Computed values

## SiH3F adsorbed on Si-terminated tetragonal WSi2(112)
r2SCAN+rVV10//rev-vdW-DF2 results
remark: the same calculation in rev-vdW-DF2 missed its lab check
adsorbate binding energy (negative = attractive): -0.29 eV
formation energy referenced to gas-phase HF, SiH₄ and H₂: -1.45 eV